DFT results

An isolated sheet of MoSeTe [R3m] (1-layer) was studied in r²SCAN (remark: doubtful), where its CBM depth below vacuum equals 4.22 eV. An isolated sheet of 3R-WS2 [R3m] (2-layer slab) was studied in HSE06 (remark: doubtful), where its CBM depth below vacuum equals 3.64 eV. A (110)-oriented surface of beta-Mn2V2O7 (d_slab = 10.2 Å) was studied in r²SCAN, where its CBM depth below vacuum equals 4.89 eV. Measurements on Mn2V2O7 (phase not stated) find an electron affinity of 3.9 eV (film, n-type, undoped, UPS and optical gap). A (010)-oriented surface of InGaS3 [Cm] (d_slab = 7.7 Å) was studied in r²SCAN, where its CBM depth below vacuum equals 4.30 eV.